DFT results

| Compound | Symmetry | Method | Mean imaginary dielectric constant ε₂ due to interband transitions at wavelengths of 800 to 2500 nm |
|---|---|---|---|
| Hf8C4N3 | C2/m, monoclinic | r²SCAN | 27 |